r2SCAN+rVV10 predicts that the La-Co-Ga compound La$_{6}$Co$_{11}$Ga$_{3}$ (space group #121) has a calculated band gap of 0.0 eV. DFT-HSE06 gives BaCaCdGa$_{2}$GeO$_{8}$ (space group #143) a calculated band gap of 3.6 eV. DFT-HSE06 gives Cd$_{2}$Zn$_{2}$PSe$_{2}$Br (space group #1) a calculated band gap of 2.1 eV. r2SCAN+rVV10 predicts that W3TeSe5 (space group Cm) has a calculated band gap of 1.1 eV.